rhombohedral GeBi<sub>2</sub>Se<sub>2</sub>Te<sub>2</sub> (R3m, No. 160) by r²SCAN -> hole eff. mass (directional harmonic avg.) 0.157 m₀
cubic LiCs<sub>2</sub>SbI<sub>6</sub> (Fm-3m, No. 225), biaxially strained by -1.5% in the (001) plane by GGA-PBEsol -> hole eff. mass (directional harmonic avg.) 0.780 m₀, energy difference ΔE with respect to the unstrained lattice 1.951 meV/atom, mean in-plane normal stress in the tension-positive convention -0.536 GPa
cubic SnPbO<sub>3</sub> (Pm-3m, No. 221), constrained to the PbTiO<sub>3</sub> lattice by vdW-DF-C09 -> hole eff. mass (directional harmonic avg.) 0.614 m₀
triclinic TaYBr<sub>7</sub>Cl (P1, No. 1), under biaxial strain of +2.4% in the (100) plane, other dimensions fixed by PBE+D3(BJ) (remark: doubtful) -> hole eff. mass (directional harmonic avg.) 1.857 m₀
rhombohedral In<sub>2</sub>Zn<sub>2</sub>CdO<sub>6</sub> (R3m, No. 160), biaxially strained by -0.8% in the (11-20) plane by GGA-PBE -> hole eff. mass (directional harmonic avg.) 1.087 m₀
orthorhombic Na<sub>6</sub>Cl<sub>5</sub>Br (Cmmm, No. 65), biaxially strained by -1% in the (010) plane by GGA-PBE (remark: doubtful) -> hole eff. mass (directional harmonic avg.) 1.340 m₀
Sr2TiPbO6 (P4/mmm) by GGA-PBEsol (remark: doubtful) -> hole eff. mass (directional harmonic avg.) 1.162 m₀
trigonal Al<sub>2</sub>YLaO<sub>6</sub> (P3m1, No. 156) by GGA-PBEsol (remark: doubtful) -> hole eff. mass (directional harmonic avg.) 1.736 m₀
MgZn5O6 (P3m1), +2% biaxial strain in the (0001) plane by GGA-PBE -> hole eff. mass (directional harmonic avg.) 0.665 m₀
monoclinic ordered Sn<sub>0.25</sub>Si<sub>0.75</sub>O<sub>2</sub> (C2, No. 5) by MS2 (remark: doubtful) -> hole eff. mass (directional harmonic avg.) 4.275 m₀
orthorhombic SnSi<sub>2</sub>O<sub>6</sub> (C222, No. 21), under 12 GPa pressure by GGA-PBEsol -> hole eff. mass (directional harmonic avg.) 1.422 m₀
monoclinic ordered Si<sub>0.5</sub>Ge<sub>2.5</sub>N<sub>4</sub> (Pm, No. 6) by GGA-PBEsol (remark: doubtful) -> hole eff. mass (directional harmonic avg.) 7.183 m₀
SrCaHf2O6 (Imm2) by PBE+U (remark: doubtful) -> hole eff. mass (directional harmonic avg.) 2.148 m₀
rhombohedral BiLi<sub>6</sub>KO<sub>6</sub> (R-3m, No. 166), under uniaxial strain of +0.5% in the [1-100] direction by GGA-PBE -> hole eff. mass (directional harmonic avg.) 1.734 m₀, energy difference ΔE with respect to the unstrained lattice 0.056 meV/atom, σ (uniaxial, tension positive) 0.491 GPa
rhombohedral Sb<sub>2</sub>FeGaO<sub>6</sub> (R3, No. 146) by GGA-PBEsol (remark: doubtful: the k-points may have missed a band edge, or a crossing of bands) -> hole eff. mass (directional harmonic avg.) 2.029 m₀
monoclinic W<sub>2</sub>ZnMgO<sub>8</sub> (P2, No. 3), biaxially strained by +2% in the (001) plane by GGA-PBE -> hole eff. mass (directional harmonic avg.) 2.593 m₀, energy difference ΔE with respect to the unstrained lattice 5.217 meV/atom, mean in-plane normal stress in the tension-positive convention 3.708 GPa
rhombohedral TaAlK<sub>4</sub>Cl<sub>12</sub> (R-3m, No. 166), biaxially strained by +1.6% in the (10-10) plane by GGA-PBEsol -> hole eff. mass (directional harmonic avg.) 2.051 m₀, energy difference ΔE with respect to the unstrained lattice -0.205 meV/atom, mean in-plane normal stress in the tension-positive convention 0.272 GPa
monoclinic ordered Ge<sub>1.5</sub>Si<sub>1.5</sub>N<sub>4</sub> (C2, No. 5) by GGA-PBEsol (remark: doubtful) -> hole eff. mass (directional harmonic avg.) 1.464 m₀
vacancy-ordered double perovskite K2TiCl6 (Fm-3m), -1.6% uniaxial strain along [110] by GGA-PBEsol (remark: doubtful) -> hole eff. mass (directional harmonic avg.) 1.303 m₀
orthorhombic SnAl<sub>2</sub>PbO<sub>6</sub> (Imm2, No. 44) by GGA-PBE -> hole eff. mass (directional harmonic avg.) 1.694 m₀
Tl3AsSe2S (Cm) by LDA (remark: doubtful: the gap is so narrow that the bands may be inverted) -> hole eff. mass (directional harmonic avg.) 0.248 m₀
HfSn3O8 (Pmmm) by vdW-DF-C09 -> hole eff. mass (directional harmonic avg.) 1.555 m₀
rock-salt LiCl (Fm-3m), at 1.5 GPa by GLLB-SC (remark: doubtful) -> hole eff. mass (directional harmonic avg.) 1.232 m₀
monoclinic SnSi<sub>5</sub> (P2<sub>1</sub>/m, No. 11), biaxially strained by +1% in the (001) plane by WC (remark: doubtful: the gap is so narrow that the bands may be inverted) -> hole eff. mass (directional harmonic avg.) 0.233 m₀